First-principles data

r2SCAN meta-GGA run on HfB2 in P6/mmm, AlB2-type structure, in shear on (0001) along [1-100], other stresses relaxed (remark: this method missed its lab check; in r2SCAN an instability sets in before the peak) finished: ideal shear strength (first peak of the true stress) = 44.0 GPa, ratio of the ideal strength to the shear modulus = 0.161
r2SCAN+rVV10 run on metal-ferroelectric-metal stack of (001)-oriented P4mm PbZr0.5Ti0.5O3 and Cu(001) electrodes at zero bias, 16 cation planes thick, ending in (Zr,Ti)O2 below and PbO above, ordered alloy, fcc Cu strained to fit the film, single domain, at the top electrode (remark: this method missed its lab check; an interface reacted; includes any change in the interface's bonding) finished: change in the electron barrier on polarization switching (pointing away from the electrode minus toward it) = 0.00 eV, effective screening length = 0.000 Å